With r²SCAN-L, we obtain for Nb2ReSe8W [Cm] (remark: doubtful: it includes the strain energy of another functional's geometry) a ΔE_mix vs. Pm NbReSe4 and Pm NbWSe4 of -3.673 meV atom⁻¹.